DFT results

PET-MAD-S 1.6 (machine-learned potential) predicts that a sheet of ZrPt3Se8 (remark: doubtful: the cell and its end members may not have kept one structure) has an E_mix (reference: PtSe₂ and ZrSe₂ sheets of the same type) of 83.42 meV per atom.